Simulation summary

Formula  Space group  System  Method  Result
InPd₂Sb  #123  neutral antisite Pd on the In sublattice, 32-atom cell, from the pure elements  PBEsol  formation energy E_f 0.1 eV
W₂GaCuO₈  #3  N incorporated on the O sublattice (site 3 of 4), 6.25% N  r2SCAN  length of lattice vector a 4.596 angstrom; unit cell dimension b 5.688 angstrom; length of lattice vector c 4.914 angstrom; average distance from the impurity site to the 3 nearest atoms 1.919 angstrom; change in cell volume per atom 0.131 %